DFT results

Crystal & Symmetry & Theory & Remark & Formation energy per atom [eV per atom] \\
\hline
Ir$_4$SO$_3$Cl$_4$ & P3m1 & DFT-LDA & doubtful: it relaxed to a cell whose proportions differ from the given one's by over 8% & -0.46 \\
In2Ga3AlP6 & P3m1 & DFT (PBEsol) & - & -0.33 \\
TiLi$_2$F$_6$ & P-31m & SCAN & - & -3.53 \\
Sn$_2$ZnPb$_3$Te$_6$ & Amm2 & HSE06 hybrid DFT & - & -0.34 \\